DFT results

Ag2HgSnSeS3 (#8); r2SCAN+rVV10; K0 51 GPa
Zn8MoP8Se7S16 (#8); HSE06; theoretical direct gap Eg^dir 1.56 eV